Simulation summary

Q: What does hybrid DFT (HSE06) give for Ag<sub>i</sub> in ordered AlSb<sub>0.5</sub>As<sub>0.5</sub> (space group P-4m2) (atomically ordered alloy)?
A: The nearest-neighbour distance d<sub>NN</sub> of Ag (neighbour: Al), charge +1 is 2.72 Å.